Computed values

Q: What does r2SCAN+rVV10 give for Rb3BAs2 [C2/c, monoclinic] (at p = 1.5 GPa)?
A: The calculated Eg (direct) is 2.011 eV.

Q: What does r2SCAN give for NbCuNi6 [Cmmm, orthorhombic]?
A: The frequency of the lowest Γ-point optical mode (negative values denote imaginary frequencies) is 88.33 1/cm.

Q: What does r2SCAN+D3(BJ) give for GaAlP2 [R3m, rhombohedral] (+1.5% isotropic strain within the (0001) plane)?
A: The volume per atom is 21 Å³/atom.

Task: estimate the AM05 result for Rh2AgGa3 [P4/mmm].
Answer: volume per atom 14 Å³/atom

Q: What does MACE-MPA-0 (machine-learned potential) give for Ti2PtLiIn2 [P-6m2, hexagonal]?
A: The Voigt–Reuss–Hill shear modulus is 43.36 GPa, the E_VRH is 113.4 GPa, the C11 is 197.7 GPa, the C12 is 93.50 GPa, the C13 is 48.01 GPa and the C33 is 137.4 GPa.

Q: What does LDA give for MgZnHg2S4 [Cm] (remark: doubtful: it includes the strain energy of another functional's geometry)?
A: The E_f is -0.8 eV per atom.

Task: estimate the PET-OMat-S (machine-learned potential) result for CoGe2 [Cmce, orthorhombic] (+1.5% biaxial strain parallel to (001), zero out-of-plane strain).
Answer: E_strained − E_unstrained 5.667 meV/atom and mean in-plane normal stress in the tension-positive convention 4.015 GPa

Task: estimate the r2SCAN result for NaCP [Cc].
Answer: mass density 1.604 g/cm^3, average nearest-neighbor distance ⟨dNN⟩ 1.905 Å, a-axis lattice constant 7.479 Å, lattice parameter b 4.199 Å, lattice constant c 8.823 Å and β (conventional cell) 99.59 deg

Task: estimate the GW (G0W0@HSE06) result for LiCaAs [P63/mmc].
Answer: calculated bandgap energy 2.2 eV

Task: estimate the LDA result for CsRb2K2H5 [C2/m, monoclinic].
Answer: orientationally averaged effective hole mass (harmonic average) 0.679 mₑ

Q: What does B3LYP give for GeTe2 [Fdd2, orthorhombic]?
A: The calculated Eg (direct) is 1.775 eV.

Task: estimate the r2SCAN result for K2CaMgP2 [P-4m2, tetragonal].
Answer: average electron effective mass 0.24 mₑ

Task: estimate the DD-r2SCANH result for MgCd5Te6 [C222, orthorhombic] (shear strain of +1.5% between the [010] and [001] directions).
Answer: calculated bandgap energy 2.1 eV

Q: What does HSE06 give for Ag2B [Fm-3m, cubic]?
A: The DOS within ~0.4 eV of EF is 0.334 states/eV per atom.

Task: estimate the HISS result for Sr8RuPt3 [Pm-3m].
Answer: frequency of the lowest Γ-point optical mode (negative values denote imaginary frequencies) -43.37 1/cm

Task: estimate the r2SCAN result for Cd2MgZn3S6 [P1, triclinic].
Answer: relative permittivity εr (electronic contribution, averaged over directions) 5.142 and polarization-averaged long-wavelength refractive index 2.268

Task: estimate the r2SCAN result for RaCd2Sb2 [P-3m1, trigonal].
Answer: volume per atom 34 Å³/atom

Task: estimate the PET-MAD-S 1.6 (machine-learned potential) result for YHf2N3 [I4/mmm, tetragonal].
Answer: frequency of the lowest Γ-point optical mode (negative values denote imaginary frequencies) 120.5 1/cm

Task: estimate the r2SCAN result for In7N3As3Sb [Imm2] (-0.8% uniaxial strain along [001]).
Answer: a-axis lattice constant 4.037 Å, lattice parameter b 4.057 Å, lattice constant c 39.07 Å, mass density 6.188 g/cm^3, average nearest-neighbor distance ⟨dNN⟩ 2.411 Å and minimum first-shell coordination distance d_min of N 2.216 Å

Q: What does PBEsol give for Sr2ZnO3 [Pnma, orthorhombic] (+2% isotropic strain within the (100) plane)?
A: The calculated bandgap energy is 2.5 eV.

Task: estimate the PBEsol result for CsCdP [P-6m2, hexagonal] (remark: without LO-TO splitting).
Answer: highest Γ-point phonon frequency 270 1/cm

Q: What does r2SCAN give for Au5Al [P4/mmm, tetragonal] (cell parameters taken from Pt5Al)?
A: The DOS within ~0.2 eV of EF is 0.245 states/eV per atom, the direction-averaged Drude plasma frequency is 7.616 eV, the ωp (basal plane) is 7.746 eV, the mean ρ0 × λ over crystal directions is 9.892 10⁻¹⁶ Ω m², the basal-plane ρλ is 9.260 10⁻¹⁶ Ω m² and the c-axis resistivity scaling figure of merit (ρ0λ) is 11.46 10⁻¹⁶ Ω m².

Task: estimate the r2SCAN result for MoTaNb2W4 [C2/m, monoclinic].
Answer: DOS within ~0.2 eV of EF 0.472 states/eV per atom

Q: What does PBEsol give for MgCdO2 [I-42d, tetragonal]?
A: The C13 is 103.4 GPa, the C33 is 126.2 GPa, the C44 is 51.24 GPa, the Poisson's ratio (Voigt–Reuss–Hill average) is 0.377, the speed of sound (longitudinal, polycrystalline) is 5.518 km/s and the S-wave velocity of the polycrystalline material is 2.452 km/s.